Calculated properties

Q: What does r²SCANh give for WGe₂ (#62)?
A: The formation energy from the elements is 0.06 eV atom⁻¹.

Q: What does DFT-r2SCAN give for W₂₄Mo₇Si (#225)?
A: The formation energy from the elements is 0.01 eV atom⁻¹.

Q: What does DFT-r2SCAN give for W2Si (Fddd)?
A: The formation energy from the elements is -0.16 eV atom⁻¹.

Q: What does DFT-r2SCAN give for Ba3Ag4Sn4 (Immm)?
A: The formation energy from the elements is -0.50 eV atom⁻¹.